First-principles data

cubic Y$_2$O$_3$ (Ia$\bar{3}$), Cl substitutional on O, charge 0, spin 1/2, about C1 symmetry, nucleus: O with 4 Y at 2.23 to 2.29 Å, 3.87 Å from the atom with the most spin / r2SCAN on HSE06 geometries (remark: in a test radical the isotropic part was over 25% off the all-electron value) / isotropic part of the ¹⁷O hyperfine tensor: -15.2 MHz / anisotropic part b of the ¹⁷O hyperfine interaction (A∥ = a$_{iso}$ + 2b): -2.99 MHz
corundum (Al$_2$O$_3$), Au substitutional on Al, charge 0, spin 1, about C3 symmetry, nucleus: O with 4 Al at 1.83 to 2.00 Å, 4.21 Å from the atom with the most spin, mean of 3 alike / DD-PBE0 on HSE06 geometries / isotropic part of the ¹⁷O hyperfine tensor: -2.63 MHz / anisotropic part b of the ¹⁷O hyperfine interaction (A∥ = a$_{iso}$ + 2b): -0.81 MHz / ¹⁷O C$_Q$: 2.17 MHz / net spin within the atom's Voronoi cell: 0.008 electrons
B1 MgO, defect pair of a Ti substitutional on Mg and a Ga substitutional on Mg, charge -1, spin 1, about C2v symmetry, nucleus: O with 5 Mg at 1.97 to 2.15 Å, 3.63 Å from the atom with the most spin, mean of 2 alike / PBEsol on HSE06 geometries / isotropic part of the ¹⁷O hyperfine tensor: -1.50 MHz / anisotropic part b of the ¹⁷O hyperfine interaction (A∥ = a$_{iso}$ + 2b): -0.80 MHz / ¹⁷O C$_Q$: 0.59 MHz / net spin within the atom's Voronoi cell: 0.005 electrons
β-Ga$_2$O$_3$, defect pair of a Fe substitutional on Ga and an Al substitutional on Ga, charge +1, spin 2, on the Ga site with 6 O at a mean 2.00 Å and the Ga site with 6 O at a mean 2.00 Å, about C1 symmetry, nucleus: O with 1 Fe at 1.89 Å and 3 Ga at 1.91 to 2.18 Å, 1.89 Å from the atom with the most spin / PBEsol on HSE06 geometries (remark: the ground state is unsure) / isotropic part of the ¹⁷O hyperfine tensor: -3.44 MHz / anisotropic part b of the ¹⁷O hyperfine interaction (A∥ = a$_{iso}$ + 2b): 2.02 MHz / ¹⁷O C$_Q$: -3.41 MHz / net spin within the atom's Voronoi cell: 0.011 electrons
zincite (ZnO), defect pair of an interstitial H atom and an Ag substitutional on Zn, charge +1, spin 1/2, about Cs symmetry, nucleus: O with 4 Zn at 1.99 to 2.00 Å, 2.99 Å from the atom with the most spin / PBEsol on HSE06 geometries (remark: sensitive to the k-mesh) / isotropic part of the ¹⁷O hyperfine tensor: -5.01 MHz / anisotropic part b of the ¹⁷O hyperfine interaction (A∥ = a$_{iso}$ + 2b): -1.35 MHz / ¹⁷O C$_Q$: -0.68 MHz / net spin within the atom's Voronoi cell: 0.009 electrons
HfZrO4 (Pc), Ga on Hf's site next to Ga on Hf's site, polar orthorhombic phase, Hf and Zr in alternate (001) planes, charge -1, spin 1/2, about C1 symmetry, nucleus: O with 2 Hf at 2.04 to 2.14 Å and 1 Zr at 2.15 Å, 4.92 Å from the atom with the most spin / r2SCAN on HSE06 geometries (remark: this charge is never the stable one; in a test radical the isotropic part was over 25% off the all-electron value) / isotropic part of the ¹⁷O hyperfine tensor: -5.18 MHz / anisotropic part b of the ¹⁷O hyperfine interaction (A∥ = a$_{iso}$ + 2b): -4.21 MHz
o-HfO$_2$ (Pca2$_1$), defect pair of a Sc substitutional on Hf and a Mg substitutional on Hf, charge 0, spin 1/2, about C1 symmetry, nucleus: O with 2 Hf at 2.05 to 2.07 Å and 1 Sc at 2.16 Å, 2.67 Å from the atom with the most spin / r2SCAN on HSE06 geometries (remark: a lower, rearranged state exists; the electron may be partly the host's own; in a test radical the isotropic part was over 25% off the all-electron value) / isotropic part of the ¹⁷O hyperfine tensor: -10.5 MHz / anisotropic part b of the ¹⁷O hyperfine interaction (A∥ = a$_{iso}$ + 2b): -11.1 MHz
bixbyite In$_2$O$_3$, defect pair of a N substitutional on O and a Ga substitutional on In, charge +3, spin 1, on the In site with 6 O at a mean 2.19 Å, about C1 symmetry, nucleus: O with 1 Ga at 1.97 Å and 3 In at 2.19 to 2.24 Å, 2.99 Å from the atom with the most spin / DD-PBE0 on HSE06 geometries (remark: the ground state is unsure) / isotropic part of the ¹⁷O hyperfine tensor: -3.80 MHz / anisotropic part b of the ¹⁷O hyperfine interaction (A∥ = a$_{iso}$ + 2b): -2.35 MHz / ¹⁷O C$_Q$: -2.29 MHz / net spin within the atom's Voronoi cell: 0.026 electrons
rutile GeO$_2$ (P4$_2$/mnm), Hg substitutional on Ge, charge +1, spin 1/2, about D2h symmetry, nucleus: O with 3 Ge at 1.86 to 1.89 Å, 4.38 Å from the atom with the most spin, mean of 2 alike / hybrid DFT (HSE06) / isotropic part of the ¹⁷O hyperfine tensor: -12.5 MHz / anisotropic part b of the ¹⁷O hyperfine interaction (A∥ = a$_{iso}$ + 2b): -7.23 MHz / ¹⁷O C$_Q$: 8.14 MHz / η: 0.12 / net spin within the atom's Voronoi cell: 0.039 electrons / l = 0 projected spin population in the atom's PAW sphere: 0.002 electrons
cubic diamond (C), defect pair of substitutional O and substitutional O, charge +1, spin 1/2, about Cs symmetry, nucleus: O with 2 C at 1.40 Å, part of the defect, 2.03 Å from the atom with the most spin / PBEsol on HSE06 geometries / isotropic part of the ¹⁷O hyperfine tensor: -221 MHz / anisotropic part b of the ¹⁷O hyperfine interaction (A∥ = a$_{iso}$ + 2b): -13.9 MHz / ¹⁷O C$_Q$: -11.7 MHz / net spin within the atom's Voronoi cell: 0.104 electrons
InGaZnO4 (P2/m), Al on Zn's site next to Li on Zn's site, Ga and Zn ordered in rows, charge +1, spin 1/2, about C1 symmetry, nucleus: O with 2 Ga at 1.85 to 2.12 Å and 2 Zn at 2.06 to 2.08 Å, 2.6 Å from the atom with the most spin / r2SCAN on HSE06 geometries (remark: in a test radical the isotropic part was over 25% off the all-electron value) / isotropic part of the ¹⁷O hyperfine tensor: -11.1 MHz / anisotropic part b of the ¹⁷O hyperfine interaction (A∥ = a$_{iso}$ + 2b): -16.4 MHz
monoclinic ZrO$_2$, Os substitutional on Zr, charge 0, spin 1, about C1 symmetry, nucleus: O with 1 Os at 2.04 Å and 2 Zr at 2.11 to 2.18 Å, 2.04 Å from the atom with the most spin / hybrid DFT (HSE06) / isotropic part of the ¹⁷O hyperfine tensor: -1.03 MHz / anisotropic part b of the ¹⁷O hyperfine interaction (A∥ = a$_{iso}$ + 2b): -4.75 MHz / ¹⁷O C$_Q$: -4.74 MHz / η: 0.23 / net spin within the atom's Voronoi cell: 0.058 electrons / p-projected spin magnetization within the atom's PAW sphere: 0.032 electrons
ZrSiO4 (I41/amd), F on O's site next to a vacancy of O, charge 0, spin 1/2, about Cs symmetry, nucleus: O with 1 Si at 1.63 Å and 2 Zr at 2.14 to 2.29 Å, 5.11 Å from the atom with the most spin / hybrid DFT (HSE06) (remark: this charge is never the stable one) / isotropic part of the ¹⁷O hyperfine tensor: -9.10 MHz / anisotropic part b of the ¹⁷O hyperfine interaction (A∥ = a$_{iso}$ + 2b): -1.04 MHz / ¹⁷O C$_Q$: -2.88 MHz / η: 0.79 / net spin within the atom's Voronoi cell: 0.007 electrons / l = 0 projected spin population in the atom's PAW sphere: 0.001 electrons
Si2N2O (Cmc21), C on N's site next to O on N's site, charge +1, spin 1/2, about C1 symmetry, nucleus: O with 2 Si at 1.62 Å, 2.82 Å from the atom with the most spin / PBEsol on HSE06 geometries / isotropic part of the ¹⁷O hyperfine tensor: -3.57 MHz / anisotropic part b of the ¹⁷O hyperfine interaction (A∥ = a$_{iso}$ + 2b): -4.22 MHz / ¹⁷O C$_Q$: -4.84 MHz / net spin within the atom's Voronoi cell: 0.026 electrons
A-La$_2$O$_3$, Zn substitutional on La, charge +1, spin 1, about Cs symmetry, nucleus: O with 1 Zn at 2.00 Å and 3 La at 2.45 to 2.63 Å, 3.1 Å from the atom with the most spin / r2SCAN on HSE06 geometries (remark: a lower, rearranged state exists; in a test radical the isotropic part was over 25% off the all-electron value) / isotropic part of the ¹⁷O hyperfine tensor: -7.28 MHz / anisotropic part b of the ¹⁷O hyperfine interaction (A∥ = a$_{iso}$ + 2b): -5.00 MHz